First-principles data

intermetallic Mg2MnHf3Ir6 (Immm); r2SCAN+rVV10; electronic DOS in a window of about ±0.4 eV centered on the Fermi energy: 0.221 states/eV per atom; spin polarisation in the vicinity of the Fermi level: 27.95 %; maximum atom-resolved spin moment: 4.169 μ_B
hafnium tin oxide HfSnO4 (Cmmm), biaxial ε∥ = -1.5%, (001) plane; HSE06; computed band-gap energy: 4.25 eV